Computed values

According to rSCAN, MoRu3Si3Zr2 [Amm2, orthorhombic] (remark: doubtful: the average over energy may be far from the value at the Fermi level itself, and can even change the other way) has a N(E) within ~0.2 eV of E_F of 0.545 states/eV per atom.
At the PBE+D3(BJ) level, GaSbSe2Te [Pm, monoclinic] (+1.5% [100] uniaxial strain) shows a calculated E_g of 0.0 eV.
At the HSE06@PBE level, rhombohedral potassium niobium oxide [R3m, rhombohedral] shows a calculated E_g of 4.0 eV.
At the GGA-PBEsol level, Al5Cu6 [C2/c, monoclinic] shows a volume per atom of 14 Å³/atom.
At the PET-MAD-S 1.6 (machine-learned potential) level, BaPd2CTe [P4mm] shows a K_0 of 64 GPa.
At the PET-OMAD-S+D3(BJ) (machine-learned potential) level, Ag3Li4NaS4 [P-43m, cubic] shows a formation energy per atom of -0.9 eV/atom.
At the PBE0@PBE level, hexagonal La2O2S [P-3m1] shows a calculated minimum vertical band gap of 5.567 eV.
At the PBE+U level, FeMnO4Si [P212121, orthorhombic] shows a maximum spin magnetic moment on a single atom of 4.620 Bohr magnetons.
According to GGA-PBE, GaTaCGe [P3m1] (on the lattice of GaVCGe) has a N(E) within ~0.2 eV of E_F of 0.417 states/eV per atom.
According to DFT-LDA, SrPbRu2O6 [I-42m] has a net magnetization of 0.2 μB/atom.
At the PET-MAD-S 1.6 (machine-learned potential) level, Ba2MoO6Ti [P4/mmm, tetragonal] (remark: without LO-TO splitting) shows a highest Γ-point phonon frequency of 531 cm^-1.
At the PBE+D3 level, ordered Cs0.5K0.5F [P4/mmm, tetragonal] (remark: doubtful) shows a harmonic average of the effective mass of holes over crystal directions of 1.671 m₀.
At the PET-MAD-S 1.6+D3(BJ) (machine-learned potential) level, ordered MoSSe0.5Te0.5 [P3m1, trigonal] (+2% [0001] uniaxial strain) shows a lowest q = 0 optical phonon frequency ν_opt (minus sign if imaginary) of 25.50 cm^-1.
At the r²SCAN+D3(BJ) level, indium monotelluride [R3m, rhombohedral] (in the InSe lattice) shows a lowest q = 0 optical phonon frequency ν_opt (minus sign if imaginary) of 37.10 cm^-1.
At the r²SCAN+D3(BJ)-ATM level, GeHfO6Sr2 [Fm-3m, cubic] (remark: doubtful) shows a harmonic average of the effective mass of holes over crystal directions of 1.183 m₀.
According to MACE-MPA-0 (machine-learned potential), Ti3Nb2C2N3 [R3m] (+2.25% biaxial strain in the (0001) plane) has an elastic strain energy of 14.87 meV per atom and a ⟨σ_∥⟩ (tension positive) of 9.927 GPa.